- CsC2N2I3 in Pmmn, orthorhombic: r²SCAN+rVV10 K0 11 GPa